[SevenNet-0 (machine-learned potential)] orthorhombic Ru6 Ta1 Ti1 (Pmm2): B_0 = 250 GPa
[PBEsol] cubic Co1 Fe1 Ga1 Si1 (F-43m): B_0 = 229 GPa
[SevenNet-l3i5 (machine-learned potential)] HfTi3Ni4Ga2Bi2 (C2): B_0 = 113 GPa
[r2SCAN] NbV5IrAu (Pmm2): B_0 = 225 GPa
[PBEsol] TiCuAl4 (I4/mmm): B_0 = 82 GPa
[r2SCAN] monoclinic Ge3 Si5 Zr4 (Cm): B_0 = 124 GPa
[r2SCAN] monoclinic Ag2 Au1 Rb1 Se2 (C2/m): B_0 = 14 GPa
[PBEsol] TiBiSe2 (P-6m2): B_0 = 66 GPa
[r2SCAN] tetragonal Ge1 La4 Ru4 Si2 Sn1 (I4mm): B_0 = 71 GPa
[PBEsol] tetragonal Ba5 Ga1 (P4/mmm): B_0 = 11 GPa
[MACE-MPA-0 (machine-learned potential)] monoclinic La1 Sn1 (P2₁/m): B_0 = 54 GPa
[PET-OMat-S (machine-learned potential)] rhombohedral C4 Ge3 Si7 (R3): B_0 = 126 GPa
[EAM (force field)] Pt7Ni2 (P-31m): B_0 = 263 GPa
[PET-MAD-S 1.6 (machine-learned potential)] triclinic Ga1 Sr3 Zn3 (P-1): B_0 = 31 GPa
[PBEsol] cubic As1 Rh1 Ti1 (F-43m): B_0 = 173 GPa
[MACE-MPA-0 (machine-learned potential)] monoclinic In1 Ni3 Pd3 Sn1 (Pm): B_0 = 137 GPa